Calculated properties

Hg3Sr in No. 194 by DFT-r2SCAN => strontium 4d density of states at the Fermi energy per eV per strontium atom 0.79, mercury 5d density of states at the Fermi energy per eV per mercury atom 0.010
Hf2Ru5B2As in P4/mbm by DFT-r2SCAN => hafnium 5d density of states at the Fermi energy per eV per hafnium atom 0.27, ruthenium 4d density of states at the Fermi energy per eV per ruthenium atom 0.35, boron 2p density of states at the Fermi energy per eV per boron atom 0.088, arsenic 4s density of states at the Fermi energy per eV per arsenic atom 0.036, arsenic 4p density of states at the Fermi energy per eV per arsenic atom 0.085